First-principles data

a single Au adatom at a triangular-microfacet step edge (B step) on the (111) face of Al was studied in r2SCAN+rVV10, where its nearest-neighbour distance to Al at the foot of the step equals 2.48 Å and its Hirshfeld local magnetic moment magnitude at the bottom of the step equals 0.00 μ_B.